Calculated properties

Within r2SCAN meta-GGA, Ti7Ga2 (P-3m1) is found to have a permittivity at 633 nm (ε1) of 5.4 and a permittivity at 633 nm (ε2) of 23.
Within r2SCAN+rVV10, C3H10N9NaO5 (Pc) is found to have an elastic constant (C44) of 7.1 GPa, an elastic constant (C55) of 18.4 GPa, an elastic constant (C66) of 4.9 GPa, an elastic constant (C15) of -1.7 GPa, an elastic constant (C25) of -0.8 GPa and an elastic constant (C35) of -3.0 GPa.
BaAu(HF2)F4 (P-1) was studied in HSE06 hybrid DFT, where its computed band gap equals 4.7 eV.
Within HSE06 hybrid DFT, Cs5InCl6 (C2/m) is found to have a computed least direct gap of 4.89 eV and a computed band gap with spin-orbit coupling of 4.83 eV.
NbGeSb (P4/nmm) was studied in r2SCAN meta-GGA, where its mean Bader basin volume (Nb) equals 15.2 Å³, its mean Bader basin volume (Ge) equals 17.8 Å³ and its mean Bader basin volume (Sb) equals 24.4 Å³.
SrMg4Ga (Cmcm) was studied in r2SCAN meta-GGA, where its formation energy equals -0.2 eV/atom.
Within r2SCAN meta-GGA, Th3Si2 (P4/mbm) is found to have a reflectance (450 nm) of 58 %, a reflectance (550 nm) of 62 %, a reflectance (633 nm) of 65 % and a reflectance (650 nm) of 65 %.
Ag2PbMnF8 (P2/m) was studied in r2SCAN+U, where its distance to the next valence band of its spin equals 0.00 eV.
CaY2Cu2AgIn3 (Amm2) was studied in r2SCAN meta-GGA, where its plasma frequency equals 3.84 eV, its rms Fermi velocity equals 4.79 ×10⁵ m/s, its resistivity times mean free path equals 17.5 ×10⁻¹⁶ Ω m², its lowest plasma frequency equals 2.96 eV, its highest plasma frequency equals 5.12 eV and its resistivity times mean free path along best axis equals 10.3 ×10⁻¹⁶ Ω m².
K2La(NO3)5·2H2O (Fdd2) was studied in r2SCAN meta-GGA, where its electron density of states mass equals 16 m_e, its effective density of conduction states at 300 K equals 1.6e+21 per cm³, its distance to the next conduction band equals 0.00 eV, its hole mass equals 45 m_e, its hole density of states mass equals 16 m_e and its effective density of valence states at 300 K equals 1.6e+21 per cm³.
Within r2SCAN meta-GGA, NbRuAs (P-62m) is found to have an electrons per atom (filled shells, As 4p) of 3.4 and a band centre from the Fermi level (filled shells, As 4p) of -5.37 eV.
Ca2Pt3AgZn4 (P-4m2) was studied in r2SCAN meta-GGA, where its resistivity times mean free path along worst axis equals 16.5 ×10⁻¹⁶ Ω m².
Within r2SCAN meta-GGA, La2CoCu (P4/mmm) is found to have a magnetic moment of 0.0 μB/atom.
ordered SrIn0.5Ga1.5 (Cm) was studied in r2SCAN meta-GGA, where its absorption of a small sphere in water (400 to 700 nm) equals 10 μm²/μm³ and its absorption of a small sphere in water (700 to 1350 nm) equals 3.6 μm²/μm³.
As2O3 (P4_2/n) was studied in r2SCAN + spin-orbit coupling, where its valence spin splitting equals 0.00 meV, its valence spin splitting coefficient α equals 0.00 eV Å, its conduction spin splitting equals 0.00 meV and its conduction spin splitting coefficient α equals 0.00 eV Å.
Within r2SCAN meta-GGA, Li2YScPd2Sn2 (P-4m2) is found to have an energy above hull of 6 meV/atom, a cohesive energy of 4.09 eV/atom, a density of 6.88 g/cm³ and a formation energy with spin-orbit coupling of -0.835 eV/atom.